First-principles data

Calculations on a Ga atom (bonded to 5 O at 1.84 to 2.28 Å) in amorphous 2:1:2 indium-gallium-zinc oxide (defect-free, quenched sample 4) with LAK on r2SCAN geometries (remark: such values missed their lab check; a learned potential made the glass) yield a ⁷¹Ga quadrupolar coupling constant C_Q of -22.1 MHz.
With r²SCAN, we obtain for a Ga atom (bonded to 4 O; 1.98 Å from the defect) at an O vacancy holding one H (charge +1; as H on metal; the missing O was bonded to 1 In, 2 Ga and 1 Zn; nearest metals Ga at 2.0 Å, Ga at 2.0 Å, Zn at 2.1 Å, In at 2.4 Å and Zn at 3.7 Å) in underdense amorphous InGaZnO$_{4}$ of density 5.24 g/cm³ (remark: such values missed their lab check; a learned potential made the glass; the structure isn't a minimum in HSE06) a ⁷¹Ga quadrupolar coupling constant C_Q of -14.2 MHz and an electric-field-gradient (EFG) asymmetry η of 0.67.
Calculations on a Ga atom (bonded to 5 O at 1.87 to 2.07 Å) in amorphous In-Ga oxide (In:Ga = 1:2) (defect-free, quenched sample 1) with LAK on r2SCAN geometries (remark: such values missed their lab check; a learned potential made the glass) yield a ⁷¹Ga quadrupolar coupling constant C_Q of 17.7 MHz.
With HSE06 on r2SCAN geometries, we obtain for a Ga atom (bonded to 4 O; 2.98 Å from the defect) at interstitial H (charge -1; as a hydroxyl; nearest metals Zn at 2.5 Å, Ga at 2.5 Å, In at 2.7 Å, In at 2.8 Å and Ga at 3.0 Å) in amorphous 3:2:1 indium-gallium-zinc oxide (remark: such values missed their lab check; a learned potential made the glass; metals trap two of the electrons, and in HSE06 such forms are almost never as stable as charge +1) a ⁷¹Ga quadrupolar coupling constant C_Q of -15.2 MHz.
Calculations on a Ga atom (bonded to 4 O; 3.57 Å from the defect) at an O vacancy (charge +2; the missing O was bonded to 1 In, 2 Ga and 1 Zn; nearest metals Ga at 2.4 Å, Zn at 2.5 Å, In at 2.5 Å, Ga at 2.8 Å and Ga at 3.6 Å) in amorphous 1:2:1 indium-gallium-zinc oxide with LAK on r2SCAN geometries (remark: such values missed their lab check; a learned potential made the glass) yield a ⁷¹Ga quadrupolar coupling constant C_Q of 11.1 MHz.
Calculations on a Ga atom (bonded to 4 O; 3.32 Å from the defect) at interstitial H (charge -1; as H on metal; nearest metals Zn at 1.7 Å, In at 1.8 Å, Zn at 2.6 Å, Ga at 3.2 Å and Zn at 3.2 Å) in amorphous 1:1:4 indium-gallium-zinc oxide with HSE06 on r2SCAN geometries (remark: such values missed their lab check; a learned potential made the glass; usually not the lowest form at this charge; the sign means little, as η is near 1) yield a ⁷¹Ga quadrupolar coupling constant C_Q of -14.3 MHz.
Calculations on a Ga atom (bonded to 5 O at 1.87 to 2.14 Å) in Ga$_{2}$O$_{3}$ in the amorphous phase (defect-free, quenched sample 3) with LAK on r2SCAN geometries (remark: such values missed their lab check; a learned potential made the glass) yield a ⁷¹Ga quadrupolar coupling constant C_Q of -17.7 MHz.
With HSE06 on r2SCAN geometries, we obtain for a Ga atom (bonded to 4 O; 3.36 Å from the defect) at an O vacancy holding one H (charge +1; as H on metal; the missing O was bonded to 1 Ga and 3 Zn; nearest metals Zn at 1.7 Å, Zn at 1.8 Å, Zn at 2.6 Å, Ga at 3.2 Å and Ga at 3.2 Å) in amorphous Ga-Zn-O with Ga:Zn = 1:1 (remark: such values missed their lab check; a learned potential made the glass; includes a lasting rearrangement of the glass; the sign means little, as η is near 1) a ⁷¹Ga quadrupolar coupling constant C_Q of -28.6 MHz.